crystal; functional; remark; result; experiment
Pt3Au on amorphous HfO2; r2SCAN with HSE06 band edges; "a learned potential made the glass; doubtful"; hole barrier height 2.81 eV; -
film of Al on SiO2; r2SCAN with HSE06 band edges; "a learned potential made the glass; doubtful"; hole barrier height 5.33 eV; -
film of Au3Ir on Al2O3; r2SCAN with HSE06 band edges; "a learned potential made the glass; doubtful"; hole barrier height 3.29 eV; -
ML BiOCl on a TaSe2 electrode; r2SCAN+rVV10 with HSE06 band edges; this method failed a lab check: a barrier's change between two contacts, against spectra; hole barrier height 2.63 eV; -
film of Ba3Pt on ZrO2; r2SCAN with HSE06 band edges; "a learned potential made the glass; doubtful"; hole barrier height 4.37 eV; -
PtZr on amorphous SiO2; r2SCAN with HSE06 band edges; "a learned potential made the glass; doubtful"; hole barrier height 5.58 eV; -
film of TaY on HfO2; r2SCAN with HSE06 band edges; "a learned potential made the glass; doubtful"; hole barrier height 4.56 eV; -
film of IrSb on HfO2; r2SCAN with HSE06 band edges; "a learned potential made the glass; doubtful"; hole barrier height 3.09 eV; -
TiO2/GaN insulator-semiconductor interface; r2SCAN with hybrid band edges; a learned potential made the glass; hole injection barrier 0.924 eV; the interface of GaN with TiO2: valence band offset 0.09 eV (GaN's edge is the higher, oxidised Ti film, XPS)
film of LaPt on ZrO2; r2SCAN with HSE06 band edges; "a learned potential made the glass; doubtful"; hole barrier height 4.42 eV; -
Si0.9Sr0.1O1.9/GaN insulator-semiconductor interface; r2SCAN with hybrid band edges; a learned potential made the glass; hole injection barrier 1.37 eV; -
film of BiRu on Al2O3; r2SCAN with HSE06 band edges; "a learned potential made the glass; doubtful"; hole barrier height 4.12 eV; -
Si0.8La0.2O1.38N0.35/4H-SiC insulator-semiconductor interface; r2SCAN with hybrid band edges; a learned potential made the glass; hole injection barrier 1.25 eV; -
amorphous La0.6Si0.4O1.03N0.44 on 4H-SiC; r2SCAN with hybrid band edges; a learned potential made the glass; hole injection barrier 0.498 eV; -
film of Al3Tl on HfO2; r2SCAN with HSE06 band edges; "a learned potential made the glass; doubtful"; hole barrier height 4.53 eV; -
Al0.9Zr0.1O0.94N0.4/4H-SiC insulator-semiconductor interface; r2SCAN with hybrid band edges; a learned potential made the glass; hole injection barrier 1.59 eV; -
film of Al3Ba on HfSiO4; r2SCAN with HSE06 band edges; "a learned potential made the glass; doubtful"; hole barrier height 5.15 eV; -
film of La on HfSiO4; r2SCAN with HSE06 band edges; "a learned potential made the glass; doubtful"; hole barrier height 5.05 eV; -
cubic PbSe(111) covered by Mn5Si3-type Ti5Si3(0001); r2SCAN+rVV10 with HSE06 band edges; this method failed a lab check: a barrier's change between two metals on one substrate; hole barrier height 0.794 eV; -
film of LaRe on HfO2; r2SCAN with HSE06 band edges; "a learned potential made the glass; doubtful"; hole barrier height 4.51 eV; -
film of IrPt on HfO2; r2SCAN with HSE06 band edges; "a learned potential made the glass; doubtful"; hole barrier height 2.78 eV; -
ML BiOCl on a HfN(100) electrode; r2SCAN+rVV10 with HSE06 band edges; this method failed a lab check: a barrier's change between two contacts, against spectra; hole barrier height 4.34 eV; -
film of Mg3Ba on HfSiO4; r2SCAN with HSE06 band edges; "a learned potential made the glass; doubtful"; hole barrier height 5.26 eV; -
Al0.9In0.1O1.5/4H-SiC insulator-semiconductor interface; r2SCAN with hybrid band edges; a learned potential made the glass; hole injection barrier 3.10 eV; -